First-principles data

[HSE] PdS2O6F2 (palladium(II) fluorosulfate) [No. 147]: theoretical electronic band gap of a single layer = 3.51 eV
[HSE] S3 Si1 Sn1 [No. 14]: theoretical electronic band gap of a single layer = 2.95 eV
[HSE] BN [P-6m2]: theoretical electronic band gap of a single layer = 5.65 eV
[HSE] Nb2SiSe4 [P21/c]: theoretical electronic band gap of a single layer = 0.79 eV
[r2SCAN+rVV10] C32H28Co3N6O10 [P-1]: theoretical electronic band gap of a single layer = 1.13 eV, theoretical lowest spin-allowed direct gap of the isolated layer = 1.22 eV
[HSE] F1 O4 Pb1 Re1 [No. 12]: theoretical electronic band gap of a single layer = 5.30 eV
[HSE] Mn1 Pt1 Se4 [No. 12]: theoretical electronic band gap of a single layer = 0.84 eV
[HSE] Cu2TcCl6 [R-3]: theoretical electronic band gap of a single layer = 1.92 eV
[HSE] Na2ReBr6 (sodium hexabromorhenate) [No. 148]: theoretical electronic band gap of a single layer = 3.03 eV
[r2SCAN+rVV10] Cl1 Hg1 Li1 O1 [No. 51]: theoretical electronic band gap of a single layer = 0.17 eV, theoretical monolayer direct band gap = 0.17 eV, theoretical single-layer band gap including spin-orbit interaction = 0.19 eV
[r2SCAN+rVV10] Co1 Ni1 Te4 [No. 12]: theoretical electronic band gap of a single layer = 0.00 eV
[HSE] Rb2CeBr8 [C2/m]: theoretical electronic band gap of a single layer = 2.61 eV